[DFT (PBEsol)] CsTi₂As₂H in P4/mmm, tetragonal: volume = 21.1 Å³ per atom
[r2SCAN meta-GGA] Ti₂RhB₂ in Pbam, orthorhombic: volume = 11.0 Å³ per atom